According to RPBE//r2SCAN+rVV10, the reaction HF(g) → HF(surface, split or whole) on AlN(10-10), with one NH2 on each top Al and one H on each top N, after adsorbing 1.1 HF per nm² (0.93 nm² cell) (remark: not checked against measurements) has a mean reaction energy (from zero up to this coverage) of -1.55 eV.
At the RPBE//r2SCAN+rVV10 level, the reaction O(surface) + F2(g) → 2 F(surface) + 1/2 O2(g) on initially bare rutile TiO2(110), after replacing 2.6 O per nm² by 2 F each (1.15 nm² cell) (remark: not checked against measurements; sensitive to the slab's thickness) shows a mean reaction energy (from zero up to this coverage) of -4.32 eV.
At the RPBE//r2SCAN+rVV10 level, the reaction F(g) → F(surface) on initially bare Ru(0001), after adsorbing 11.9 F per nm² (0.76 nm² cell) (remark: r2SCAN+rVV10 missed its lab check) shows a mean reaction energy (from zero up to this coverage) of -3.52 eV.
At the RPBE//r2SCAN+rVV10 level, the reaction OH(surface) + 1/2 F2(g) → F(surface) + 1/2 O2(g) + 1/2 H2(g) on α-quartz SiO2(0001) with 9.7 geminal silanols per nm², after replacing 0.7 OH per nm² by F (1.44 nm² cell) (remark: not checked against measurements) shows a mean reaction energy (from zero up to this coverage) of -0.53 eV.
At the RPBE//r2SCAN+rVV10 level, the reaction O(surface) + 2 HBr(g) → 2 Br(surface) + H2O(g) on initially bare wurtzite ZnO(10-10) with 4.5 O/nm² each replaced by 2 Br (1.34 nm² cell) (remark: not checked against measurements; a rebuilt layer, which a real surface needn't reach) shows a mean reaction energy (from zero up to this coverage) of -1.79 eV and a mean reaction energy (from 3.0 per nm² up to this coverage) of -1.37 eV.
According to HSE06//r2SCAN+rVV10, the reaction HF(g) → HF(surface, split or whole) on hydroxylated bixbyite In2O3(111) slab with 3.4 OH_br per nm² plus 3.4 adsorbed HF per nm² (1.78 nm² cell) (remark: not checked against measurements; a rebuilt layer, which a real surface needn't reach) has a mean reaction energy (from zero up to this coverage) of -1.31 eV and a mean reaction energy (from 2.3 per nm² up to this coverage) of -1.18 eV.
At the r2SCAN+rVV10 level, the reaction H2S(g) → S(surface) + H2(g) on initially bare NiAl(110), after adsorbing 1.1 S per nm² (0.92 nm² cell) (remark: this method missed its lab check) shows a mean reaction energy (from zero up to this coverage) of -1.85 eV.
At the RPBE//r2SCAN+rVV10 level, the reaction H(g) → H(surface) on rearranged clean β-Ga2O3(010) + 7.3 H(ads) per nm² (1.37 nm² cell) (remark: not checked against measurements; a rebuilt layer, which a real surface needn't reach) shows a mean reaction energy (from zero up to this coverage) of -2.63 eV.